Computed values

Mo transport along the (10-12)/[1-210] symmetric tilt grain boundary in hexagonal close-packed Ru
functional: GGA-PBEsol
remark: the same calculation in r2SCAN missed its lab check
[1-210] diffusion activation energy, migration plus any defect formation: 4.13 eV
[10-1-1] diffusion activation energy, migration plus any defect formation: 4.50 eV
activation energy in the easiest direction minus the bulk value: -1.42 eV
lowest grain-boundary diffusion activation energy relative to bulk, including the segregation energy: -1.71 eV

F transport along the Σ11 (113)/[1-10] symmetric tilt grain boundary in face-centred cubic Ir
functional: GGA-PBEsol
remark: the same calculation in r2SCAN missed its lab check
[1-10] diffusion activation energy, migration plus any defect formation: 2.60 eV
[33-2] diffusion activation energy, migration plus any defect formation: 3.67 eV
activation energy in the easiest direction minus the bulk value: -0.67 eV
lowest grain-boundary diffusion activation energy relative to bulk, including the segregation energy: -1.76 eV

bulk diffusion of Li in Rh
functional: GGA-PBEsol
remark: the same calculation in r2SCAN missed its lab check
Arrhenius activation energy for diffusion, including any point-defect formation term: 3.79 eV